First-principles data

With HISS, we obtain for the (v<sub>Ga</sub> + v<sub>O</sub>) complex in IGZO (InGaZnO<sub>4</sub>) [No. 10] (ordered cation arrangement, O site bonded to 2 Ga and 2 Zn at 1.99 Å on average, net magnetization 1 μB (q = 0), 0 μB (q = -1)) (remark: such values missed their lab check) an E(q = 0, R<sub>eq</sub> of q = -1) − E(q = 0, R<sub>eq</sub> of q = 0) of 1.19 eV, a dimensionless Huang–Rhys coupling constant S for the defect relaxing in charge state 0 from its charge -1 geometry of 41, a ħω_eff, charge state q = 0, along the 0/-1 configuration coordinate of 25 meV, an E(q = -1, R<sub>eq</sub> of q = 0) − E(q = -1, R<sub>eq</sub> of q = -1) of 1.43 eV, a dimensionless Huang–Rhys coupling constant S for the defect relaxing in charge state -1 from its charge 0 geometry of 43 and a ħω_eff, charge state q = -1, along the 0/-1 configuration coordinate of 30 meV. Calculations on the breakup of surface-bound CH<sub>3</sub>CCHCCH<sub>2</sub> into an adsorbed CH<sub>2</sub>CCHCCH<sub>2</sub> fragment and one hydrogen adatom on the scandium/silicon-terminated (010) face of ScSi (c the shortest axis, b the longest) with r2SCAN+rVV10//rev-vdW-DF2 (remark: the same calculation in rev-vdW-DF2 missed its lab check) yield a reaction barrier measured from the adsorbed reactant of 1.15 eV. With r2SCAN on r2SCAN+rVV10 geometries, we obtain for a Cl atom (bonded to Ti of the surface; one of 2 alike) of the adsorbed product of the step HfCl3* → HfCl2* + Cl* (earlier: HfCl4 dissociates at its bond to Cl) on bare anatase TiO2(101) (coverage 0.86 per nm²) (remark: the product may have lower forms) a Cl Bader charge (ground state) of -0.51 e, a Bader atomic charge q(Cl) in the core-hole final state, hole charge counted of 0.10 e and a Bader electron gain ΔN of the adsorbate in response to core ionization (overestimates the transferred charge) of 0.34. Calculations on interstitial hydrogen in amorphous indium gallium zinc oxide (In:Ga:Zn = 1:3:2) (sample #5, 168 atoms) with DFT-r2SCAN (remark: a learned potential made the glass; not checked against measurements; the RPA puts such levels lower in energy) yield a level depth E<sub>C</sub> − ε(+1/-1) with each charge at its own most stable site (charge -1 limited to the hydride form) of -0.93 eV and an E<sub>c</sub> − E(+1/-1), lowest-energy site for each charge state of -0.85 eV.